DFT results

formula	space group	case	method	remark	result
RuNi2Pt2Pd	I-4m2	-	r2SCAN	doubtful	mean atomic volume 13.5 Å³ per atom
(100)-oriented RbTl₂F₇ surface	Cmmm	t_film = 10.3 Å	HSE06	-	computed band gap E_g 3.89 eV
(010)-oriented Pb₆Se₅ surface	C2/m	t_film = 12.6 Å	HISS	-	computed minimum vertical band gap 0.666 eV
(110)-oriented ordered Ta₀.₂Nb₀.₈Mo surface	P4/mmm	t_film = 4.5 Å	HSE06	doubtful: it includes the strain energy of another functional's geometry	surface formation energy 2.94 J/m^2
HfTiC2	-	(100) film, about 10 Å thick ({110} on the underlying cubic axes)	r2SCAN	-	computed band gap E_g 0.00 eV
AuSnBi	P3m1	antimony incorporated on the tin sublattice, substitution level 1/9	HSE06	doubtful: it includes the strain energy of another functional's geometry	substitutional energy -0.01 eV
NbMo₂CrN₄	P3m1	oxygen incorporated on the nitrogen sublattice (next to 6 Mo), substitution level 1/16	r2SCAN	-	substitutional energy -0.63 eV
La₂AgCu	Pmn2₁	platinum incorporated on the silver sublattice, substitution level 1/8	MACE-MPA-0 (machine-learned potential)	-	substitutional energy -2.12 eV
(110)-oriented Hf₄NiGe₄ surface	C2/m	t_film = 10.4 Å	r2SCAN	-	WF 4.55 eV
Ca₂Pd₄InSn	P3̄m1	neutral antisite calcium on the tin sublattice, pure-element reservoirs, 32-atom supercell	PBEsol	-	formation energy 0.81 eV
ZrNbO₄F	P222₁	chlorine incorporated on the oxygen sublattice (next to 1 Nb), substitution level 1/16	optPBE-vdW	doubtful	total spin magnetic moment of the cell 0.259 μ_B; largest local spin magnetic moment μ_spin 0.088 μ_B
NbRu₃Co₂Al₄	P4mm	neutral ruthenium vacancy (next to 8 Al, 2 Co and 4 Ru), pure-element reservoirs, 40-atom supercell	PET-OMat-S (machine-learned potential)	-	formation energy 1.55 eV
BaNb₄O₆	P4/mmm	hydrogen incorporated on the oxygen sublattice (6-fold site), substitution level 1/24	PBEsol	-	mean density of states in a window of roughly ±0.4 eV centred on E_F 0.258 states/eV per atom
WRh5	P-62m	neutral Rh vacancy (next to 9 Rh and 3 W), 36-atom cell	PBEsol	-	mean density of states in a window of roughly ±0.4 eV centred on E_F 1.003 states/eV per atom
TaFe	Pm-3m	(110) surface, 8.6 Å film	HISS	-	computed band gap E_g 0.00 eV
(112̄0)-oriented MgScS₂ surface	R3̄m	t_film = 7.2 Å	HSE06	-	WF 2.89 eV
SiO₂	C2/c	rhenium incorporated on the silicon sublattice (site 1 of 2), substitution level 1/18	LDA	-	total spin magnetic moment of the cell 1 μ_B; largest local spin magnetic moment μ_spin 0.728 μ_B
Ba₂AuSn₃	Fmmm	platinum incorporated on the gold sublattice, substitution level 1/4	r2SCAN	-	substitutional energy -0.26 eV
PuH₃	P3̄m1	zirconium incorporated on the plutonium sublattice, substitution level 1/12	PBEsol	-	length of lattice vector a 3.627 Å; c 6.477 Å; ⟨d⟩ from the doped site to its 11 NNs 2.135 Å; change in cell volume per atom -2.342 %
Mg6PtGa2	P-62m	(10-10) surface, 20.1 Å film	HSE06	-	computed band gap E_g 0.00 eV
L10 AuCu	-	silver incorporated on the gold sublattice, 12.5% Ag doping	r2SCAN	-	change in cell volume per atom -0.105 %
NbV₇B₈	C2	-	PBEsol	-	mean atomic volume 9.2 Å³ per atom
ZnCdTe2	P3m1	In substituting for Cd (site 2 of 3), 11.1% In	LDA	doubtful: the moment doesn't fit the electron count, so bands are partly filled on this k-mesh	total spin magnetic moment of the cell 0.875 μ_B; largest local spin magnetic moment μ_spin 0.221 μ_B
CaMg4Pd2	P42/mnm	(001) surface, 11.0 Å film	r2SCAN+rVV10	-	mean density of states in a window of roughly ±0.2 eV centred on E_F 0.472 states/eV per atom